DFT results

crystal, symmetry, case, functional, "one third of the trace of the isotropic elastic dipole tensor, Tr(P)/3, in the 0 charge state (positive if the defect expands the lattice) [eV]"
zinc-blende GaAs, F-43m, "Be on Ga's site next to Si on Ga's site, in its lowest form at each charge", DD-r2SCAN, -7.2